DFT results

## (010) orthorhombic Mg2Bi surface in Amm2, slab thickness = 5.3 Å
PBEsol+D3 results
density of states within about 0.2 eV of the Fermi level: 0.398 states/eV per atom

## (11-20) trigonal NiTeSe surface in P3m1, slab thickness = 7.4 Å
r2SCAN results
density of states within about 0.2 eV of the Fermi level: 0.618 states/eV per atom

## Li (lithium), (110) film, approx. thickness 7 Å, Ag instead of the outermost Li
PBE results
density of states within about 0.2 eV of the Fermi level: 0.334 states/eV per atom

## orthorhombic WNb in Cmmm
r2SCAN results
density of states within about 0.2 eV of the Fermi level: 0.664 states/eV per atom
mean Fermi velocity: 7.102 10⁵ m/s

## rhombohedral CSi7 in R3m
PBEsol results
density of states within about 0.2 eV of the Fermi level: 0.089 states/eV per atom

## In in Fm-3m, (001) surface, 12.0 Å film
PW91 results
remark: doubtful
density of states within about 0.2 eV of the Fermi level: 0.480 states/eV per atom

## TiGeSb, (100) film, about 7 Å thick, with Lu for the outermost Sb
WC results
density of states within about 0.2 eV of the Fermi level: 0.821 states/eV per atom
spin polarisation near the Fermi level: 15.77 %
largest spin moment on one atom: 0.396 μB

## TiN (titanium nitride), (110) surface plane, slab thickness = 8.9 Å
revPBE results
density of states within about 0.2 eV of the Fermi level: 0.386 states/eV per atom

## tetragonal HfZrC2 in P4/mmm
LDA results
density of states within about 0.2 eV of the Fermi level: 0.141 states/eV per atom

## (010) monoclinic PtNiGe2 surface in P21/c, slab thickness = 11.9 Å
r2SCAN results
density of states within about 0.2 eV of the Fermi level: 0.327 states/eV per atom

## (10-10) hexagonal CsZrBr3 surface in P63/mmc, slab thickness = 6.9 Å
WC results
density of states within about 0.2 eV of the Fermi level: 0.517 states/eV per atom

## HfTa2C3 in Immm, (001) surface, 14.4 Å film
PBE results
density of states within about 0.2 eV of the Fermi level: 0.295 states/eV per atom